Computed values

Compound, Space group, Case, Functional, Remark, Result
Y4TeSe3At4, Cm, -, r2SCAN+D3(BJ), -, density 6.011 g/cc; conventional unit-cell parameter β 96.56 °
Mg2Ge4Te2SSe3, Cm, -, DFT-r2SCAN, doubtful: the cell and its end members may not have kept one structure, mixing energy relative to Mg2Ge4S3Se3 and Mg2Ge4Te3Se3 in the Cm structure -12.86 meV/atom
vanadium ruthenium oxide VRuO4, "Cmmm, no. 65", -, CHGNet 0.3.0 (machine-learned potential), doubtful: it relaxed to a cell whose proportions differ from the given one's by over 8%, K0 180 GPa
intermetallic TaRu3In2, "P4/mmm, no. 123", -, HISS, -, lowest zone-center optical phonon frequency (negative if imaginary) 89.84 cm-1
intermetallic Mn3Pt, "Pm-3m, no. 221", +3% isotropic strain within the (110) plane, PET-OMat-S (machine-learned potential), -, V/N 13.6 A^3/atom
silver vanadium fluoride AgVF6, "C2/m, no. 12", -, DFT-PBEsol, -, distance from fluorine to the closest atom in its first coordination shell 1.790 Å; distance from F to its farthest first-shell neighbor 1.793 Å
intermetallic Pd2Au8InSn, "P-1, no. 2", -, SevenNet-l3i5 (machine-learned potential), -, V/N 18.3 A^3/atom
Sb4Se4Br3Cl, "Cm, no. 8", -, PET-MAD-S 1.6+D3(BJ) (machine-learned potential), -, V/N 29.1 A^3/atom